Benchmark for zinc-blende GaAs (F-43m)

Young's modulus
- calculated, PBE: 99.1 GPa
- calculated, LAK: 114.7 GPa
- calculated, LDA: 113.9 GPa
- calculated, revTPSS: 105 GPa
- calculated, B3LYP: 110 GPa
- calculated, PBEsol: 107 GPa
- calculated, r²SCAN: 117 GPa
- calculated, r²SCAN+rVV10: 118 GPa
- calculated, HSE06: 117 GPa
- calculated, BEEF-vdW: 95.4 GPa
- calculated, PBEsol+D3: 105.8 GPa
- calculated, optB88-vdW: 95.21 GPa
- calculated, PBE0: 119 GPa
- calculated, BLYP: 90 GPa
- experiment: 117 GPa
- experiment: 116 GPa

Poisson's ratio
- calculated, revTPSS: 0.239
- calculated, LDA: 0.244
- calculated, SCAN: 0.233
- calculated, PET-OMat-S (machine-learned potential): 0.234
- calculated, rVV10: 0.232
- calculated, bond-order (force field): 0.27
- calculated, MS2: 0.25
- calculated, PBE: 0.228
- calculated, r²SCAN: 0.238
- calculated, PBEsol: 0.243
- calculated, revPBE+D3: 0.245
- calculated, HSE06: 0.23
- calculated, HSEsol: 0.237
- calculated, r²SCAN+rVV10: 0.237
- experiment: 0.23
- experiment: 0.24
- experiment: 0.29 (sphalerite)

Pressure slope of the gap
- calculated, r²SCAN: 111 meV/GPa
- experiment: 115 meV/GPa (zincblende, direct gap)